Simulation summary

VASP (PBEsol with hybrid band edges) gives lithium-doped ZnSe with a dopant concentration of 10^18 cm⁻³, grown at 600 °C and anion share 0.1 a dopant supersaturation of -0.252 eV.

DFT (r2SCAN) gives half-Heusler TiNiSb a total magnetic moment per atom of 0.00 Bohr magnetons per atom.

DFT (r2SCAN) predicts that hexagonal LaPdGe (P6_3/mmc) has a crystallographic density Dx of 7.60 g cm⁻³, a decomposition energy ΔEd (compound minus competing phases) of 26 meV/atom, a cohesive energy per atom of 4.96 eV per atom and a DOS at the Fermi level of 0.98 per eV per atom.

DFT (r2SCAN) predicts that rhombohedral Ca2CdBr6 (R-3) has an effective mass of electrons of 0.62 m₀.

DFT (r2SCAN) gives monoclinic U2Co2Ga10H (Cm) (ISPIN = 1) an average volume per atom of 15.8 Å^3/atom.

VASP (PBEsol) predicts that a 4H-SiC crystal grown in hydrogen (10^−1 bar, 2000 °C, anion share 1) with Al incorporated at 10^20.2 cm⁻³ and then heat-treated at 1200 °C (remark: hydrogen from H2 or its compound with the anion, whichever gives it the lower chemical potential) has a log₁₀(p/cm⁻³) of 19.77, a log10(compensating charge concentration [cm^-3]) of 16.11, a solid solubility as log10(atoms/cm³) of 20.53 and a dopant supersaturation of -0.329 eV.

DFT (r2SCAN) predicts that rhombohedral La2LuScO6 (R3) has an average volume per atom of 14.9 Å^3/atom.

hybrid DFT (HSE06) predicts that tetragonal NaAgH2 (I-42d) has a computed E_gap of 2.92 eV.

r2SCAN+rVV10 gives a (100) slab of orthorhombic BaNH (Cmcm) an E_surf of 0.43 J/m2.

DFT (r2SCAN) gives a (110) slab of cubic Y2RhPt (Fm-3m) a work function Φ of 3.37 eV.

DFT (r2SCAN) predicts that L21-Ni2TiAl has an average volume per atom of 12.5 Å^3/atom.

DFT (r2SCAN) predicts that hexagonal GdRu3Si2 (P6/mmm) has a crystallographic density Dx of 8.88 g cm⁻³, a decomposition energy ΔEd (compound minus competing phases) of 104 meV/atom, a cohesive energy per atom of 6.06 eV per atom and a DOS at the Fermi level of 0.58 per eV per atom.

DFT (r2SCAN) predicts that the (111) surface of TiRh2Cu (P4/mmm) has a work function Φ of 4.81 eV.

r2SCAN+rVV10 gives a (10-10) slab of NiAs-type PdSb an E_surf of 0.98 J/m2.

DFT (r2SCAN) gives ErNiSi2 (Cmcm) a crystallographic density Dx of 7.43 g cm⁻³, a decomposition energy ΔEd (compound minus competing phases) of -28 meV/atom and a DOS at the Fermi level of 0.33 per eV per atom.

DFT (r2SCAN) gives La2Pt8B8H (P-1) (no spin) an average volume per atom of 13.3 Å^3/atom.

DFT (r2SCAN) gives the (112) surface of ZrCuGe2 (P4/nmm) an Ead (intact NH3, r2SCAN) of -1.30 eV.

DFT (r2SCAN) gives the H_i defect in hexagonal Ti3OsGa5 (P-62m) a binding energy (BE) of one additional H atom of -0.36 eV, an effective volume of one added hydrogen atom of 2.1 Å³ and a change in total magnetic moment of the cell on adding one H atom of 0.00 μ_B.

r2SCAN+rVV10 predicts that a (001) slab of tetragonal CsRu2P2 (I4/mmm) has a work function Φ of 0.84 eV.

DFT (r2SCAN) gives the (21-30) surface of SrPd5 (P6/mmm) an E_surf of 1.39 J/m2.

Our DFT code (PBEsol) predicts that SiC: 4H-SiC with 2 Al, 1 C and 1 N added, and 2 Si removed, in charge state −2, structure a8b1fe has an energy referenced to the starting point of -3.09 eV.

vdW-DF3-opt2 predicts that trigonal Ca2ZnBr6 (P-31m) has a total magnetic moment per atom of 0.00 Bohr magnetons per atom.

vdW-DF-cx predicts that trigonal PbMgGe2Cl14 (P-31c) has an average volume per atom of 31.0 Å^3/atom.

r2SCAN+rVV10 gives a (11-22) slab of hexagonal Ba3ScTe5 (P6_3/mcm) an E_surf of 0.59 J/m2.

DFT-PBEsol predicts that tetragonal Rb2RaH4 (I-42d) has a total magnetic moment per atom of 0.00 Bohr magnetons per atom.

DFT (r2SCAN) predicts that LiCa3SbO6 (R-3c) has an average volume per atom of 12.5 Å^3/atom.

DFT (r2SCAN) predicts that KNaPtH6 (F-43m) has an average volume per atom of 13.0 Å^3/atom.

r2SCAN+rVV10 predicts that rhombohedral La2InBr (R-3m) has a total magnetic moment per atom of 0.00 Bohr magnetons per atom.

hybrid DFT (HSE06) predicts that HgCdO2 (P63/mmc) has a computed E_gap of 1.93 eV.

DFT (r2SCAN) gives the V_O⁰ defect in rhombohedral LiAc2TaO6 (R-3) (O-rich growth conditions) a formation energy of 6.76 eV.

DFT (r2SCAN) gives orthorhombic NdMg5Ni (Cmcm) a crystallographic density Dx of 3.52 g cm⁻³, a decomposition energy ΔEd (compound minus competing phases) of 7 meV/atom and a DOS at the Fermi level of 0.40 per eV per atom.

DFT (r2SCAN) predicts that GaO(OH) (P21/c) has a hydrogenic acceptor binding energy of 134.21 meV, an acceptor Bohr radius of 2.5 Å, an Eb (hydrogenic donor) of 10.97 meV, a donor Bohr radius of 29.5 Å and a static relative permittivity εr screening a point charge of 22.7.